formula; symmetry; case; theory; magnetic-ion PDOS normalized to the total DOS at the poorer DMFT gap edge (0 when the gap is absent or determined by a wide band) [%]
Ta3Co16; P63/m; double counting: fixed, kelvin: 600; r2SCAN+DMFT at 600 K with a fixed double counting; 0.00